| crystal | symmetry | method | capacity for Li down to 1.5 V [mAh/g] |
|---|---|---|---|
| Rb2SnO2 | P212121 | r²SCAN | 0 |
| Ruddlesden–Popper Ba<sub>3</sub>Sn<sub>2</sub>O<sub>7</sub> | - | r²SCAN | 0 |